First-principles data

Calculations on polar orthorhombic (Pca21) Hf0.5Zr0.5O2 with Ca on 6.25% of the cation sites and compensating vacancies on 3.12% of the O sites ((001) film, εxx = εyy = +2%, single SQS cell (Hf15Zr15Ca2O62)) with r²SCAN+rVV10 yield an ECN of O of 3.3 and an average bond length of O of 2.147 Å.
With hybrid DFT (HSE06), we obtain for the tetragonal polymorph of Hf0.5Zr0.5O2 (P42/nmc) with 6.25% of its cation sites taken by Ca and 6.25% by W (0 GPa, Hf14Zr14Ca2W2O64 quasirandom supercell, single configuration) (remark: not checked against measurements; the tetragonal cell is distorted, and is tetragonal only on average) a computed energy gap (counting any defect levels) of 4.52 eV.